Calculated properties

Within r2SCAN ΔSCF on r2SCAN+rVV10 geometries, a C atom (in a molecule with no bond to the surface; bonded to 3 H and Si; one of 3 alike) of intact adsorbed SiMe3(OMe) on hydroxylated α-Al2O3(0001) slab carrying 15.3 bridging OH groups per square nanometer of surface (adsorbed at an areal density of 0.73/nm²) (remark: not checked against measurements) is found to have a C 1s CLS relative to the C bound to 3 H and Si in gas-phase SiMe3(OMe) of -0.80 eV, an initial-state part of the C 1s shift (relative to C bonded to 3 H and Si in gaseous SiMe3(OMe)) of 0.04 eV and a final-state (screening) part of the C 1s shift (relative to C bonded to 3 H and Si in gaseous SiMe3(OMe)) of -0.84 eV.

Within r2SCAN-D4/SMD//B3LYP-D4, the wet-etch scission of the Si-Si bond of the Si-rich SiN_x model cluster SiH2(NH2)-SiH3 by HF2⁻ (extra explicit waters: 3, etchant: 1 M, mechanism: associative) (remark: this method missed its lab check) is found to have a ΔG_RC relative to isolated reactants (T = 25 °C) of 24.1 kJ/mol, a G(TS1) − G(separated reactants) for Si–F formation at 25 °C of 35.3 kJ/mol, a ΔG for forming the first intermediate, an adduct, from the separate reactants at 25 °C of -20.1 kJ/mol, a free energy of the second transition state (formation of the Si–F bond) relative to the isolated reactants at 25 °C of 6.1 kJ/mol, a relative Gibbs energy of the adduct INT2 (25 °C, separated reactants as zero) of -19.6 kJ/mol and a ΔG(TS3) vs. separated reactants, Si–Si bond breaking, T = 25 °C of 10.9 kJ/mol.

Within r2SCAN molecular dynamics, one impact of a neutral 5 eV O atom on a-Si3N4 with F and NH after structural rearrangement (incident along the surface normal, aim point 0.1 Å from the topmost Si, trajectory 0.69 Å from F (0.6 Å above the top) and 0.10 Å from Si (0.8 Å below the top), T = 0 K) (remark: the total energy wasn't well conserved; one trajectory, not a mean; a learned potential made the glass) is found to have a maximum recoil energy E_r,max of Si slab atoms of 1.06 eV, a maximum recoil energy E_r,max of N slab atoms of 1.75 eV, a maximum recoil energy E_r,max of F slab atoms of 1.51 eV and a maximum recoil energy E_r,max of H slab atoms of 0.11 eV.

AlH(CH3)2Cl* → AlH(CH3)2* + Cl* on the Al-terminated NiAl(100) surface was studied in rev-vdW-DF2, where its Al-Cl bond length in the transition state (breaking bond) equals 3.24 angstrom, its transition-state imaginary-mode wavenumber with immobile slab atoms, sign dropped equals 46 cm⁻¹, its net Bader charge of the adsorbate at the transition state equals -1.24 e and its ZPVE correction to the forward barrier height equals 0.02 eV.

Within r2SCAN ΔSCF, an O atom (neighbours Zn at 1.88 Å (which has 5 O), Zn at 1.90 Å (4 O), In at 2.05 Å (5 O)) in amorphous In-Zn oxide (In:Zn = 2:1) (defect-free, quenched sample 8) (remark: not checked against measurements; a learned potential made the glass) is found to have an O 1s core-level binding energy shift relative to the O average in the defect-free film of -0.64 eV.

Within PBEsol on HSE06 geometries, Al_Ga–Be_Ga in wurtzite GaN (charge 0, spin 1/2, about Cs symmetry, nucleus: Ga with 4 N at 1.93 to 1.95 Å, 1.94 Å from the atom with the most spin, mean of 2 alike) is found to have a ⁶⁹Ga nuclear quadrupole coupling eQV_zz/h of 12.5 MHz and a Voronoi spin population of the atom of -0.002 electrons.

gaseous Os(OH)3 (name: trihydroxoosmium) was studied in G0W0@ωB97X-D3(BJ)//ωB97X-D3(BJ) (remark: not checked against measurements), where its binding energy of occupied level 7 counted down from the HOMO, degenerate levels counted once equals 12.6 eV, its binding energy of occupied level 8 counted down from the HOMO, degenerate levels counted once equals 13.8 eV, its binding energy of occupied level 9 counted down from the HOMO, degenerate levels counted once equals 14.2 eV, its binding energy of occupied level 10 counted down from the HOMO, degenerate levels counted once equals 14.5 eV, its binding energy of occupied level 11 counted down from the HOMO, degenerate levels counted once equals 17.2 eV and its binding energy of occupied level 12 counted down from the HOMO, degenerate levels counted once equals 18.0 eV.

Within r2SCAN ΔSCF on r2SCAN+rVV10 geometries, a surface O atom (bonded to Si, and to Zn of the adsorbate; 0.3 Å below the adsorbate-free surface's top heavy atom) beside the adsorbed product of the step O-ZnMe* + H → O-Zn(CH2)* + H2 (earlier: ZnMe2 binds at O-H and loses Me as CH4) on SiO2(101) (α-cristobalite, single SiOH: 4.9 nm⁻²) (adsorbed at an areal density of 0.61/nm²) (remark: its lab check passed, but had no case like this; the product may have lower forms) is found to have an O 1s BE (vs. E_vac of the adsorbate-free surface, one-point calibration to experiment) of 536.73 eV, an E_B(O 1s) − E_B(substrate O 1s) of -1.24 eV, an O 1s initial-state shift vs. the substrate line of -0.78 eV and a final-state term of ΔE_B(O 1s) relative to the substrate peak of -0.46 eV.

the SiH3Cl* → SiH3* + Cl* step on Ni/Si-terminated NiSi(111) carrying 1.3 preadsorbed N,N'-diisopropylacetamidinate (iPr-amd) ligands per nm² (1.54 nm² cell, iPr-amd: N,N'-diisopropylacetamidinate) was studied in harmonic transition-state theory on rev-vdW-DF2 (remark: this method missed its lab check on clean surfaces' barriers; only an estimate, as no saddle converged), where its log10 of the reverse rate constant in s⁻¹ at 300 °C, per site at unit coverages equals 1.0 and its log10 of the reactive uptake coefficient at 300 °C, excluding site blocking by the layer equals -1.4.

interstitial oxygen just below the palladium (111) surface (oxygen overlayer of 15.1 atoms/nm² (9 per cell), most loosely bound atom at its most stable interstitial site 2.15–4.3 Å deep, others left adsorbed) was studied in rev-vdW-DF2 (remark: metastable, as a structure with a displaced host atom lies over 1 eV lower), where its Δr_max of the host atoms (due to all O in the cell) equals 0.47 angstrom and its substrate deformation energy per supercell caused by all its O atoms equals 1.32 eV.

An O vacancy with added 2 F (charge 0; 0.9 Å into the amorphous Al2O3 from the interface; nearest its centre are F at 0.9 Å, F at 1.3 Å and Al at 1.6 Å) in a stack of amorphous Al2O3 on (-201) β-Ga2O3 was studied in PBEsol on HSE06 geometries (remark: atoms' shifts narrowly missed their lab check; one small model of the interface; the glass has partly ordered), where its initial-state Al 2p binding energy shift due to the defect, for a single atom 2.8 Å from the defect centre equals 0.18 eV, its defect-induced initial-state O 1s binding-energy shift averaged over 3 atoms 2.9 Å from the defect center equals 0.04 eV, its initial-state O 1s binding energy shift due to the defect, for a single atom 3.0 Å from the defect centre equals -0.32 eV, its initial-state O 1s BE shift due to the defect for the atom with the 3rd highest of 3 distinct values 3.2 Å from its center equals -0.35 eV, its initial-state contribution to the defect-induced O 1s binding-energy shift ΔE_B of an individual atom 3.2 Å from the defect center (algebraically 2nd highest of 3 distinct shifts at that distance) equals -0.09 eV and its initial-state ΔBE(O 1s) due to the defect (single atom, highest ΔBE of 3 site types 3.2 Å from defect center) equals 0.09 eV.

An F atom (bonded to Si; F-Si 1.64 Å) of intact adsorbed SiF4 on hydroxylated (001) surface of monoclinic HfO2 with 7.6 bridging OH groups per nm² (adsorbed at an areal density of 0.95/nm²) was studied in r2SCAN ΔSCF on r2SCAN+rVV10 geometries (remark: its lab check passed, but had no case like this), where its F 1s BE (vs. E_vac of the adsorbate-free surface, one-point calibration to experiment) equals 690.68 eV.

the aqueous conversion of [Sn(C2O4)(OH)3(H2O)]⁻ (distorted octahedral, singlet, ligand bound by 2 carboxyl O) to [Sn(C2O4)(OH)3]⁻ (trigonal bipyramidal, singlet, ligand bound by 2 carboxyl O) (balanced by liquid water; ligand, in any protonation state: oxalate) was studied in r2SCAN-D4/SMD//B3LYP-D4 with no outer waters (remark: not checked against measurements), where its ΔG° at 25 °C equals 15.8 kJ/mol.

Sn_Se in Ge4Se3S [No. 2] (alloy with ordered site occupancy, 2i crystallographic site with 3 adjacent germanium atoms, 2.57 Å away on average) was studied in r2SCAN+rVV10 with HSE06 band edges (remark: a charge may not be stable; a lower state may be missing), where its zero-phonon line for hole capture in charge state -1 equals 0.75 eV, its reorganisation energy λ for hole capture by a centre of charge -1 equals 0.18 eV, its average phonon energy ⟨ħω⟩ for hole trapping at a defect of charge -1 equals 17 meV, its HR factor S, lower limit (h⁺ capture, charge state -1) equals 10.4, its classical barrier ΔE_b for non-radiative hole capture in the -1 charge state equals 0.45 eV and its full width at half maximum of the emission band at room temperature for hole capture at charge -1 equals 0.23 eV.

a 5-atom Re cluster on the bare AlN(10-10) surface (unreacted with the surface) was studied in rev-vdW-DF2 (remark: the same calculation in r2SCAN+rVV10 missed its lab check; a larger cell may hold a lower, longer shape), where its energy change on going from the flat-lying to the heaped or upright form equals 0.14 eV.

thermal ALD of RhAl with alternating doses of Rh(acac)3 (first) and Al(C2H5)3 (second) on the (110) face of RhAl terminated by both aluminum and rhodium (doses: 10 Pa for 2 s then 100 Pa for 10 s, with 5 s purges, acac: acetylacetonate) was studied in a mean-field microkinetic model on r2SCAN+rVV10//rev-vdW-DF2 (worse than guessing on published processes) (remark: this model missed its lab check; the model has no sink for the precursor's carbon, so any that stays limits growth; no growth of RhAl, with solid Al2O3 favoured; that may be false, as this functional puts deposition too far uphill; the co-reactant alone keeps depositing its own metal), where its net Al deposition per ALD cycle at 300 °C equals 0.23 atoms/nm².

A Ga atom (bonded to 5 O; 2.51 Å from the defect) at interstitial H (charge +1; as a hydroxyl; nearest metals Ga at 2.5 Å, Ga at 2.7 Å, Ga at 2.7 Å, In at 2.7 Å and Ga at 3.3 Å) in amorphous oxide of In and Ga in the atomic ratio 1:2 was studied in DFT-r2SCAN (remark: such values missed their lab check; a learned potential made the glass), where its C_Q (e²qQ/h) of ⁷¹Ga equals -11.5 MHz and its quadrupolar asymmetry parameter η_Q equals 0.42.

the pre-reactive complex for gas-phase ligand exchange between PtHCl(CO)2 and BH3 to form PtH2(CO)2 and BH2Cl (2S+1 = 1) was studied in ωB97X-D3(BJ), where its entropy with respect to the infinitely separated reactants (298 K, 1 bar) equals -138.6 J/(mol K) and its Hirshfeld charge of the first reactant fragment equals 0.38 e.

The reaction 1/2 Br2(g) → Br(surface) on Br adsorbed on clean Al(100), coverage 0.8 nm⁻² (surface area of 1.27 nm² per cell) was studied in r2SCAN+rVV10 (remark: this method missed its lab check), where its mean energy of reaction for building up this coverage from zero equals -1.87 eV.

The removal of one surface atom as CCl(g) on diamond(100)-(2×1), with one H on each dimer atom, after replacing 7.9 H per nm² by Cl (surface area of 1.01 nm² per cell) was studied in HSE06//r2SCAN+rVV10 (remark: not checked against measurements; an upper bound), where its removal energy of the most easily removed site found, with surface species providing any ligands equals 9.29 eV.

Zn diffusion along the Cu(111)/β-Si3N4(0001) coincidence interface (commensurate 9:1 interface supercell, rotated 0°, Si3N4 strained -0.3%/-0.3%) was studied in RPBE (remark: the same calculation in r2SCAN missed its lab check; an idealized interface), where its Q along [-101] (formation + migration) equals 1.41 eV and its Q along [1-21] (formation + migration) equals 1.41 eV.

An O atom (neighbours Ga at 1.75 Å (which has 3 O), Ga at 1.81 Å (4 O); 2.66 Å from the defect) at an O vacancy (charge +2; the missing O was bonded to 3 Ga; nearest metals Ga at 2.4 Å, Ga at 2.5 Å, Ga at 2.7 Å, Ga at 3.1 Å and Ga at 3.7 Å) in Ga2O3 (amorphous) (broadening = 1 eV, energy calibrated to expt. ZnO peak) was studied in r2SCAN with half a core hole (remark: such values missed their lab check; a learned potential made the glass; includes a lasting rearrangement of the glass), where its O K-edge absorption onset at a cross section of 0.25 Mb equals 530.69 eV, its O K-edge XAS intensity-weighted average energy (IWAE, 528–548 eV) equals 538.78 eV, its location of the 1st of 5 maxima in the O K-edge absorption cross-section equals 531.5 eV, its O K-edge XAS peak position (peak 2 of 5) equals 533.2 eV, its photon energy at the 3rd of 5 O K-edge absorption maxima equals 538.2 eV and its photon energy of the 4th of 5 absorption maxima at the oxygen K edge equals 540.9 eV.

Cd_Ge in tetragonal GeO2 (charge -1, spin 1/2, about D2h symmetry, nucleus: O with 2 Ge at 1.83 to 1.85 Å and 1 Cd at 2.07 Å, 2.07 Å from the atom with the most spin, mean of 4 alike) was studied in PBEsol on HSE06 geometries, where its ¹⁷O hyperfine coupling (A_xx + A_yy + A_zz)/3 equals -27.9 MHz, its ¹⁷O anisotropic HFCC A_aniso (A∥ = A_iso + 2A_aniso) equals -25.7 MHz, its ¹⁷O nuclear quadrupole coupling e²Qq/h equals 8.05 MHz and its Voronoi spin population of the atom equals 0.156 electrons.

the gas-phase abstraction Ta((CH3)3CN)(N(CH3)2)3 + CH3 → Ta(CH3C(CH2)(CH3)N)(N(CH3)2)3 + CH4 was studied in ωB97M-V//ωB97X-D3(BJ), where its transmission coefficient κ (Eckart tunneling, highest TS, 100 °C) equals 14, its transmission coefficient κ (Eckart tunneling, highest TS, 200 °C) equals 4.6, its transmission coefficient κ (Eckart tunneling, highest TS, 300 °C) equals 2.7 and its transmission coefficient κ (Eckart tunneling, highest TS, 400 °C) equals 2.